A neutral gold vacancy (site 2 of 2) in orthorhombic Zr₃Ti₃Au₂ (space group Pmm2, orthorhombic) (periodic cell with 32 atoms) was studied in r²SCAN+D3(BJ)+SOC, where its density of states N(E) averaged over approximately E_F ± 0.4 eV equals 1.055 states/eV per atom.
Within DFT-r2SCAN, a neutral gold vacancy (site 2 of 5) in tetragonal MnAu₁₂Ag₃ (space group P4/mmm, tetragonal) (periodic cell with 32 atoms) (remark: doubtful) is found to have a density of states N(E) averaged over approximately E_F ± 0.4 eV of 0.315 states/eV per atom.